Calculated properties

The initial uptake of HfCl4 after the inhibitor hexafluoroacetylacetone (enol) (100 Pa; a full layer wherever it stays) on clean tungsten (110) versus OH-terminated amorphous SiO$_2$ (4.1 OH/nm²) (P$_{prec}$ = 10 Pa) was studied in transition-state theory on rev-vdW-DF2//r2SCAN+rVV10 (no better than guessing on published processes) (remark: this method missed its lab check on sticking probabilities; first steps on ideal surfaces, not a film's selectivity; one patch of a glass that a learned potential made; the limits are for a further step that takes 1 s or no time; the slab has a lower form; this approach missed its lab check on selectivity; uptake on W(110) is rough), where its lower bound on the base-10 logarithm of the uptake rate on W(110) relative to SiO$_2$ at 150 °C equals -3.8, its lower bound on the base-10 logarithm of the uptake rate on W(110) relative to SiO$_2$ at 250 °C equals -6.1, its lower bound on the base-10 logarithm of the uptake rate on W(110) relative to SiO$_2$ at 350 °C equals -7.3, its maximum log10 ratio of uptake rates, W(110) over SiO$_2$, at 150 °C (upper bound) equals 0.1, its maximum log10 ratio of uptake rates, W(110) over SiO$_2$, at 250 °C (upper bound) equals 0.4 and its maximum log10 ratio of uptake rates, W(110) over SiO$_2$, at 350 °C (upper bound) equals 1.0.